DFT results

At the HSE06 level, Cs₂Ti₆O₁₃ (C2/m, No. 12) shows a calculated least direct gap of 4.46 eV, a density of 4.50 g/cm³ and an energy above competing phases of 11 meV/atom. At the r2SCAN level, MgIn2S4 (I-4) shows a calculated least direct gap of 2.47 eV. At the HSE06 level, Nb₃N₅ (Cmcm, No. 63) shows a calculated least direct gap of 1.97 eV. According to HSE06+D3, SbF₃ (C2/c, No. 15) has a calculated least direct gap of 5.72 eV, a density of 4.05 g/cm³ and an energy above competing phases of 34 meV/atom. Experiment gives SbF3 (orthorhombic, Ama2) a density of 4.379 g/cm³ (294 K). According to r2SCANh, NaPSe₂ (Pm, No. 6) has a calculated least direct gap of 0.51 eV and a density of 3.54 g/cm³. According to HSE06, SbOBr (Pnma) has a calculated least direct gap of 2.62 eV. According to HSE06, K₂MoO₄ (C2/m, No. 12) has a calculated least direct gap of 6.02 eV. According to HSE06, CaTiGeO₅ (P2₁/c, No. 14) has a calculated least direct gap of 4.68 eV. At the HSE06 level, LuAgSe₂ (P4̄2₁m, No. 113) shows a calculated least direct gap of 1.89 eV. At the HSE06 level, TlAsS4 (Pnc2) shows a calculated least direct gap of 1.14 eV. According to HSE06, Hg2Sb4O5Br4 (C2/c) has a calculated least direct gap of 2.97 eV. At the HSE06 level, defect stannite CdIn₂Te₄ shows a calculated least direct gap of 1.35 eV. As measured, CdIn2Te4 (I-4) has a smallest direct gap of 1.25 eV (293 K, unpolarized, optical absorption). According to HSE06, AgPH₂Se₂ (C2/m, No. 12) has a calculated least direct gap of 2.02 eV. At the HSE06 level, La2WO6 (I-42m) shows a calculated least direct gap of 5.76 eV. At the HSE06 level, Na₃AuSe₂ (R3̄c, No. 167) shows a calculated least direct gap of 3.61 eV. According to HSE06, RbF₂ (I4/mmm, No. 139) has a calculated least direct gap of 4.04 eV and a density of 3.04 g/cm³. According to HSE06, KAg₂PS₄ (I4̄2m, No. 121) has a calculated least direct gap of 2.80 eV. At the BEEF-vdW level, AgBa2PF2 (P63/mmc) shows a calculated least direct gap of 0.87 eV. According to r2SCAN, Sb₄AsF₁₅ (Ama2, No. 40) has a calculated least direct gap of 5.81 eV. At the HSE06 level, Sn₂WO₅ (C2/m, No. 12) shows a calculated least direct gap of 3.64 eV. At the r2SCAN level, CaAl₂ThO₆ (Pmn2₁, No. 31) shows a calculated least direct gap of 5.54 eV. At the HSE06 level, KGe₂H (P3m1, No. 156) shows a calculated least direct gap of 1.25 eV. According to HSE06, TlVO2F2 (Pbcm) has a calculated least direct gap of 3.03 eV and a calculated band gap with spin-orbit coupling of 2.80 eV. According to HSE06, anti-Ruddlesden-Popper Na₄OI₂ has a calculated least direct gap of 3.64 eV. According to HSE06, CsNbWO₆ (Cc, No. 9) has a calculated least direct gap of 4.74 eV and a density of 5.95 g/cm³. At the r2SCAN level, CaPO3F (C2/m) shows a calculated least direct gap of 6.16 eV. According to HSE06, La6WO12 (R-3) has a calculated least direct gap of 4.63 eV. At the HSE06 level, ordered Mg₀.₄Zn₀.₆Se (R3m, No. 160) shows a calculated least direct gap of 2.64 eV. According to HSE06, AgI₂ (C2/m, No. 12) has a calculated least direct gap of 1.93 eV. According to HSE06, ZnGeI₂F₂ (C2, No. 5) has a calculated least direct gap of 3.93 eV. At the r2SCAN+rVV10 level, AgAuCl₄ (C2/c, No. 15) shows a calculated least direct gap of 0.71 eV. According to r2SCAN+rVV10, PbBe₂(PO₄)₂ (P2₁/c, No. 14) has a calculated least direct gap of 5.28 eV.